Calculated properties

Compound & Space group & System & Theory & Result \\
\hline
CuTi₂Te₄ & I4₁/amd & substitutional In on the Cu site (In_Cu), 1 in 4 & PBEsol+DMFT & maximum PM-phase persistent d-shell moment 0.534 μ_B; maximum instantaneous local moment of a d shell 1.644 μ_B \\
SrAsH & P2₁/m & - & DFT (r2SCAN) & electron effective mass 0.42 m₀ \\